{"formula": "amorphous SiO2 with 4.1 OH per nm²", "case": "reaction O-H* + AlMe2(OiPr) → O-AlMe2* + iPrOH (AlMe2(OiPr) = isopropoxodimethylaluminium) at a full inhibitor layer of (dimethylamino)trimethylsilane (bound by SiMe3(NMe2) + H* → SiC3H9* + C2H7N; 2.8 per nm²), less one molecule per cell,, 1.45 nm² cell, gas at 10 Pa", "xc": "transition-state theory on optB88-vdW//r2SCAN+rVV10", "remark": "not checked against measurements; from a constrained structure, not a true saddle; one patch of a glass that a learned potential made; the slab has a lower form; the true top may be higher; with estimated vibrations", "Arrhenius parameter Ea for the rate constant from the adsorbed state at 250 °C [eV]": 0.39, "base-10 logarithm of the unimolecular rate constant from the adsorbed state in s⁻¹ at 250 °C": 9.3, "log10(k_rev/s⁻¹) at 250 °C": 6.2, "log10 of the reaction probability at 250 °C": -0.1}